Calculated properties

DFT (r2SCAN) predicts that a C DB (C3≡C•, central C on a top-layer Si site) near the SiO2/4H-SiC interface (polar faces, model 4) (0.9 Å into the 4H-SiC from interface 1, the Si face, (0001), of 4H-SiC against SiO2, total charge 0, reaction: C• + H2S → C-SH + H) (remark: one path at one site in one model; the released atom ends up bonded, not free; not checked against measurements) has a forward reaction barrier of 1.03 eV, a backward barrier of 2.30 eV and an energy change of the reaction (products minus reactants) of -1.27 eV.